r²SCAN+rVV10 and r²SCAN predicts that LiC5H3O4N2·H2O (P1) has a largest thickness-shear coupling k² of 7.5 %, a thin-film piezo coefficient e31f (max.) of 0.44 C/m² and a maximum thin-film energy harvesting figure of merit of 4.6 GPa.